DFT results

PtSO (R3m, rhombohedral); HSE06; theoretical energy band gap 2.32 eV